Calculated properties

- Zr2MgAl [Pmmm]: r²SCAN DOS near EF (about ±0.2 eV) 0.766 states/eV per atom, average vF 3.148 10⁵ m/s, ħω_p (directional average) 3.578 eV, ρ0λ averaged over transport directions 15.12 10⁻¹⁶ Ω m²